Q: What does HSE06 give for Ba2Er2O5 [C2/m] (+1.5% biaxial strain in the (010) plane)?
A: The magnetic moment is 0.67 μB/atom.

Task: estimate the PBEsol result for scandium manganese silicide (ScMn2Si2) [I4/mmm, No. 139] (constrained to the ErMn2Si2 lattice).
Answer: magnetic moment 0.70 μB/atom

Q: What does r²SCAN+rVV10 give for NiF3 [Pm-3m]?
A: The magnetic moment is 0.25 μB/atom.

Q: What does r²SCAN+rVV10 give for Ba2CuNiO4 [C2/m]?
A: The magnetic moment is 0.12 μB/atom.